First-principles data

formula & symmetry & measured & theory & remark & result \\
\hline
orthorhombic Nd₅Ni₆In₁₁ & Cmmm & - & DFT (r2SCAN) & - & mean Bader basin volume (Nd) 21.1 Å³; mean Bader basin volume (Ni) 17.2 Å³; mean Bader basin volume (In) 23.5 Å³ \\
orthorhombic La₃Zn₃Si₂ & Cmcm & - & DFT (r2SCAN) & - & electrons per atom (filled shells, Si 3p) 3.4; band centre from the Fermi level (filled shells, Si 3p) -2.20 eV \\
monoclinic RbCrP₂O₅S₂ & C2 & - & DFT (r2SCAN) & - & electron effective mass 8.70 electron masses \\
orthorhombic Ba₄Ag₃Au & Pmm2 & - & DFT (r2SCAN) & - & permittivity at 633 nm (ε1) -4.1; permittivity at 633 nm (ε2) 8.0 \\
Lu2CAt2 & P-3m1 & - & r2SCAN+rVV10 & - & hole mass (in the ab plane) 0.34 m_e; hole mass (along c) 1.9 m_e \\
triclinic C₆H₃ClF₅N & P-1 & - & r2SCAN+rVV10 & - & energy above hull 255 meV/atom; cohesive energy 4.73 eV/atom; density 1.91 g/cm³ \\
monoclinic CaIn(PO₄)₂ & C2/m & - & DFT (r2SCAN) & - & magnetic moment 0.08 μB per atom \\
C6H9N3S & P-1 & - & r2SCAN+rVV10 & - & electrons per atom (filled shells, C 2p) 2.7; band centre from the valence band top (filled shells, C 2p) -5.07 eV; electrons per atom (filled shells, H 1s) 0.6; band centre from the valence band top (filled shells, H 1s) -5.70 eV; electrons per atom (filled shells, N 2p) 3.5; band centre from the valence band top (filled shells, N 2p) -5.43 eV \\
trigonal Ba₃InPu₂O₉ & P-3m1 & - & DFT (r2SCAN) & - & magnetic moment 0.47 μB per atom \\
monoclinic Ba₆SrIr & C2/c & - & DFT (r2SCAN) & metallic, and in good metals electrons carry most of the heat & bulk over shear modulus 1.61; longitudinal sound speed 2.07 km/s; transverse sound speed 1.21 km/s; mean sound speed 1.34 km/s; Debye temperature 103 K; minimum lattice thermal conductivity 0.17 W/(m K) \\
monoclinic Pd₆AuSn₂ & C2/m & - & DFT (r2SCAN) & - & electrons per atom (filled shells, Sn 5p) 2.6; band centre from the Fermi level (filled shells, Sn 5p) -4.01 eV \\
rhombohedral AlNb₃(AsO₄)₆ & R3 & - & r2SCAN + spin-orbit coupling & - & valence spin splitting 5 meV; valence spin splitting coefficient α 0.07 eV Å; conduction spin splitting 10 meV; conduction spin splitting coefficient α 0.10 eV Å \\
tetragonal HfAuZn₂ & P4/mmm & - & DFT (r2SCAN) & - & quadrupole coupling size (Zn) 12.1 MHz; highest NQR line (Zn) 3.62 MHz \\
monoclinic Li₃Ni₂OsO₆ & C2/m & - & r2SCAN+U & - & field gradient Vzz (Ni) 0.74 ×10²¹ V/m²; field gradient's asymmetry (Ni) 0.50; quadrupole coupling size (Ni) 2.89 MHz; highest NQR line (Ni) 1.50 MHz \\
hexagonal ScMnP & P-62m & - & DFT (r2SCAN) & - & mean Bader basin volume (Sc) 10.7 Å³; mean Bader basin volume (Mn) 13.7 Å³; mean Bader basin volume (P) 21.7 Å³ \\
orthorhombic Ba₂YSb₂ & Ibam & - & r2SCAN+rVV10 & - & log moment slope with log volume 1.07; hydrostatic bulk modulus 33.1 GPa \\
hexagonal SrCa₄Al₅Sn & P-6m2 & - & DFT (r2SCAN) & - & plasma frequency 2.57 eV; rms Fermi velocity 4.23 ×10⁵ m/s; resistivity times mean free path 34.5 ×10⁻¹⁶ Ω m²; lowest plasma frequency 2.52 eV; highest plasma frequency 2.66 eV; resistivity times mean free path along best axis 33.8 ×10⁻¹⁶ Ω m² \\
Cs2PuCl6 & P-3m1 & - & r2SCAN+U & - & magnetisation 0.16 T \\
monoclinic TlBS₃ & Cc & - & DFT (r2SCAN) & - & electron density of states mass 0.85 m_e; effective density of conduction states at 300 K 2e+19 per cm³; distance to the next conduction band 0.72 eV; hole mass 1.6 m_e; hole density of states mass 2.0 m_e; effective density of valence states at 300 K 7.1e+19 per cm³ \\
orthorhombic ScRu₂Sn₂ & Pmmn & - & DFT (r2SCAN) & - & plasma frequency 3.74 eV; rms Fermi velocity 4.25 ×10⁵ m/s; resistivity times mean free path 15.8 ×10⁻¹⁶ Ω m²; lowest plasma frequency 2.82 eV; highest plasma frequency 4.26 eV; resistivity times mean free path along best axis 12.2 ×10⁻¹⁶ Ω m² \\
orthorhombic Li₂MgGeSe₄ & Pmn2₁ & Li2MgGeSe4 (orthorhombic): density = 3.686 g/cm³ (single crystal, 153 K, calculated from X-ray cell) & DFT (r2SCAN) & - & energy above hull 0.0 meV/atom; cohesive energy 3.41 eV/atom; density 3.65 g/cm³ \\
Mn3FeIr12 & P4/mmm & - & DFT (r2SCAN) & - & mean Bader basin volume (Mn) 8.9 Å³; mean Bader basin volume (Fe) 9.0 Å³; mean Bader basin volume (Ir) 15.5 Å³ \\
Ti2Pd6Pt & C2/m & - & DFT (r2SCAN) & - & bulk modulus 199 GPa \\
MgRuB & Cmcm & - & DFT (r2SCAN) & - & colour CIELAB (L*) 66; colour CIELAB (a*) -1; colour CIELAB (b*) -4; colour CIELAB (C*) 4 \\
tetragonal CoNi₅ & P4/mmm & - & DFT (r2SCAN) & - & magnetic moment 0.91 μB per atom \\
orthorhombic Zr₆FeCo₅ & Cmmm & - & DFT (r2SCAN) & - & formation energy -0.28 eV per atom \\
cubic ScNi₄Ga & F-43m & - & DFT (r2SCAN) & - & plasma frequency 3.64 eV; rms Fermi velocity 2.92 ×10⁵ m/s; resistivity times mean free path 11.4 ×10⁻¹⁶ Ω m² \\
monoclinic Sc₂Mn₃Al & C2 & - & DFT (r2SCAN) & - & log moment slope with log volume 0.83; hydrostatic bulk modulus 71.1 GPa \\
CrFe2SnC & C2/m & - & DFT (r2SCAN) & metallic, and in good metals electrons carry most of the heat & bulk over shear modulus 1.64; longitudinal sound speed 5.49 km/s; transverse sound speed 3.18 km/s; mean sound speed 3.53 km/s; Debye temperature 450 K; minimum lattice thermal conductivity 1.2 W/(m K) \\
Co2TiO4 & Imma & - & r2SCAN+U shifted to the HSE06 gap & - & calculated onset above band gap 0.83 eV; onset of direct absorption at 10 per μm 3.45 eV; direct absorption at 589 nm 0.00 per μm; efficiency of an ideal solar cell 0.5 μm thick by direct absorption 3.8 % \\
layered perovskite Ca₂Nb₂O₇ & P2₁ & - & DFT (r2SCAN) & - & electron density of states mass 2.0 m_e; effective density of conduction states at 300 K 7.1e+19 per cm³; distance to the next conduction band 0.08 eV; hole mass 9.3 m_e; hole density of states mass 8.7 m_e; effective density of valence states at 300 K 6.4e+20 per cm³ \\
rhombohedral LiTl₃Zr₃S₈ & R-3m & - & DFT (r2SCAN) & - & field gradient Vzz (Li) 0.00 ×10²¹ V/m²; field gradient Vzz (Tl) -8.88 ×10²¹ V/m²; field gradient's asymmetry (Tl) 0.50; field gradient Vzz (Zr) 6.78 ×10²¹ V/m²; field gradient's asymmetry (Zr) 0.09; quadrupole coupling size (Zr) 28.9 MHz \\